{"compound": "MgLu2Ge2", "space_group": "P4/mbm", "system": "(100) surface, 10.6 Å film", "method": "DFT-HSE06", "density of states within about 0.2 eV of the Fermi level [states/eV per atom]": 0.260}